Simulation summary

Within r²SCAN, tetragonal Zn2Mg3Se5 (space group I-4m2, No. 119) (+3% uniaxial strain along [110]) is found to have a static ε_r of 7.9.
Within GGA-PBEsol, Mg6GeO8 (space group Fm-3m) (at 6 GPa) is found to have a lowest zone-centre optic mode frequency (negative when imaginary) of 219.7 cm⁻¹, a mean phonon thermal conductivity κ_ph at a temperature of 300 K of 19.44 W m⁻¹ K⁻¹ and a direction-averaged lattice contribution to the thermal conductivity at 300 K with every element isotopically pure of 20.16 W m⁻¹ K⁻¹.
Within r²SCAN, Ru2Cu3 (space group I4/mmm) is found to have a lowest zone-centre optic mode frequency (negative when imaginary) of 88.15 cm⁻¹.
Within GGA-PBEsol, hexagonal In3Rh2Zr3 (space group P-62m, No. 189) is found to have a ΔH_f of -0.63 eV/atom.
Within HSE, Pd2PtCu (space group P4/mmm) (remark: without LO-TO splitting) is found to have a highest phonon wavenumber at q = 0 (without LO–TO splitting) of 223 cm⁻¹.
Within r²SCAN, monoclinic Cd6S3Se2Te (space group C2/m, No. 12) is found to have a volume per atom of 22.5 Å^3/atom.
Within GGA-PBEsol, FeCo3 (space group R-3m) is found to have a net magnetization of 1.78 μ_B/atom.
Within GGA-PBEsol, cubic SnCuTa6 (space group Pm-3, No. 200) is found to have a lowest zone-centre optic mode frequency (negative when imaginary) of 47.28 cm⁻¹.
Within LDA, tetragonal Ag3Pt4 (space group I4/mmm, No. 139) is found to have a calculated band gap of 0.00 eV.
Within MACE-MPA-0+D3(BJ) (machine-learned potential), monoclinic Zn2HgCdTe3Se (space group Cm, No. 8) is found to have a ΔH_f of -0.34 eV/atom.
YLu3Co4C4 (space group I-42m) was studied in BEEF-vdW, where its volume per atom equals 14.6 Å^3/atom.
Within r²SCAN, Au2ZnCl4 (space group I-4) is found to have a mass per unit volume of 5.761 g/cc, an average nearest-neighbor distance of 2.364 angstrom, a lattice parameter along the a axis of 5.698 angstrom, a c of 10.68 angstrom and an average nearest-neighbor distance around Au (CN = 4) of 2.587 angstrom.